| Crystal | Space group | System | Functional | Result |
|---|---|---|---|---|
| BaPd3Ga4 | P4/mmm | - | optB88-vdW | density of states within about 0.4 eV of the Fermi energy 0.450 states/eV per atom |
| Hf2Ge | I4/mcm | Bi substituting for Ge, 1 in 8 | DFT-HSE06 | density of states within about 0.4 eV of the Fermi energy 0.268 states/eV per atom |
| trigonal tantalum niobium tungsten sulfide Ta2NbWS8 | P3m1 | point defect Va_{S}^{×} (site 8 of 8), supercell of 48 atoms | rVV10 | density of states within about 0.4 eV of the Fermi energy 0.564 states/eV per atom |
| tetragonal Ba-Au-Al compound Ba3Au4Al4 | I-42m | point defect Sr_{Ba}, substitution level 1/9 | DFT-PBEsol | density of states within about 0.4 eV of the Fermi energy 0.631 states/eV per atom |
| Ta3Ti2C5 | R-3m | Nb substituting for Ti, 16.7% Nb | DFT-r2SCAN | density of states within about 0.4 eV of the Fermi energy 0.282 states/eV per atom |
| infinite-layer CaCuO2 | - | point defect Sn_{Cu}, substitution level 1/8 | DFT-HSE06 | density of states within about 0.4 eV of the Fermi energy 0.078 states/eV per atom |
| cubic W | Pm-3n | point defect Na_{W} (14-fold site), substitution level 1/32 | DFT-r2SCAN | density of states within about 0.4 eV of the Fermi energy 0.430 states/eV per atom |
| orthorhombic platinum silver fluoride PtAgF4 | Fmmm | point defect Cd_{Ag}, substitution level 1/4 | rMS-RPBEl | density of states within about 0.4 eV of the Fermi energy 0.912 states/eV per atom |
| tetragonal La2IrRhP2O2 | P-4m2 | point defect In_{Rh}, substitution level 1/4 | SOGGA11 | density of states within about 0.4 eV of the Fermi energy 0.402 states/eV per atom |
| triclinic Ag-In compound Ag5In4 | P-1 | point defect Va_{Ag}^{×} (next to 6 Ag and 6 In), supercell of 36 atoms | DFT-PBEsol | density of states within about 0.4 eV of the Fermi energy 0.337 states/eV per atom |
| CoAl2 | Fm-3m | - | DFT-r2SCAN | density of states within about 0.4 eV of the Fermi energy 0.578 states/eV per atom |
| V2MoFe | P4/mmm | - | DFT-HSE06 | density of states within about 0.4 eV of the Fermi energy 0.342 states/eV per atom |
| orthorhombic Mg-Zr compound MgZr3 | Pmmn | - | DFT-r2SCAN | density of states within about 0.4 eV of the Fermi energy 1.020 states/eV per atom |
| MgLa2CBi | P4/mmm | - | DFT-r2SCAN | density of states within about 0.4 eV of the Fermi energy 0.426 states/eV per atom |
| TiMoS2Te2 | P-6m2 | - | r2SCAN+rVV10 | density of states within about 0.4 eV of the Fermi energy 0.560 states/eV per atom |
| Hf3Co7Ni2 | C2/m | neutral Co-on-Hf antisite (20-fold site), 36-atom cell | DFT-PBEsol | density of states within about 0.4 eV of the Fermi energy 1.276 states/eV per atom; near-EF spin polarization -35.41 %; total magnetization of the cell 21.36 μB; max. atomic spin moment ms 1.777 μB |